Simulation summary

Calculations on Zr in place of one Ni atom 0.2 Å below the Al/Ni-terminated NiAl(110) surface with r2SCAN+rVV10 on rescaled rev-vdW-DF2 geometries (remark: the same calculation in rev-vdW-DF2 missed its lab check on pure metals) yield a substitution energy (Zr taken from solid Zr, Ni returned to ferromagnetic solid Ni) of 0.94 eV and a segregation energy (from the like site 4.2 Å deep, negative if this site is favored) of -1.86 eV.
With RPBE on rescaled rev-vdW-DF2 geometries, we obtain for Br in place of one Si atom in the top plane of the Si-terminated hexagonal MoSi2(10-11) surface (Br relaxes off the site) (remark: the same calculation in rev-vdW-DF2 missed its lab check on pure metals) a substitution energy (Br taken from gaseous HBr minus ½ H2, Si returned to solid Si) of -0.12 eV and a segregation energy (from the like site 4.5 Å deep, negative if this site is favored) of -4.98 eV.
Calculations on Br in place of one Cu atom 2.1 Å below the Cu(111) surface with rev-vdW-DF2 (remark: this method missed its lab check on pure metals) yield a substitution energy (Br taken from gaseous HBr minus ½ H2, Cu returned to solid Cu) of 2.04 eV and a segregation energy (from the like site 4.1 Å deep, negative if this site is favored) of -0.15 eV.
Calculations on Ir(100) with one Ir atom 3.8 Å below the surface replaced by Cu with RPBE on rescaled rev-vdW-DF2 geometries (remark: the same calculation in rev-vdW-DF2 missed its lab check on pure metals; the real surface reconstructs, unlike this one) yield a substitution energy (Cu taken from solid Cu, Ir returned to solid Ir) of 0.46 eV.
With rev-vdW-DF2, we obtain for substitutional O on the Si site 4.6 Å below the Si/Ti-terminated C54-TiSi2(131) surface (axes a < b < c, O relaxes off the site) (remark: this method missed its lab check on pure metals) a substitution energy (O taken from gaseous H2O minus H2, Si returned to solid Si) of 1.70 eV.
Calculations on the Ru_Si defect 0.3 Å beneath the Ni/Si-terminated (111) surface of NiSi (axes b < a < c, Ru relaxes off the site) with RPBE on rescaled rev-vdW-DF2 geometries (remark: the same calculation in rev-vdW-DF2 missed its lab check on pure metals; a host atom moved far off its site) yield a substitution energy (Ru taken from solid Ru, Si returned to solid Si) of 1.20 eV and a segregation energy (from the like site 4.9 Å deep, negative if this site is favored) of -1.05 eV.
With BEEF-vdW on rescaled rev-vdW-DF2 geometries, we obtain for Co/Si-terminated CoSi2(110) with one outermost Co atom replaced by C (remark: the same calculation in rev-vdW-DF2 missed its lab check on pure metals) a substitution energy (C taken from gaseous CH4 minus 2 H2, Co returned to ferromagnetic solid Co) of 3.18 eV and a segregation energy (from the like site 3.8 Å deep, negative if this site is favored) of -1.08 eV.